Within r2SCAN-D4, ATS-structured SiO₂ at a temperature of 305 K and a pressure of 8 bar (10% CF4 in N2, emptied to 0.02 bar) is found to have a cyclic working capacity of 0.827 mmol/g and a fraction released of 88.4 %.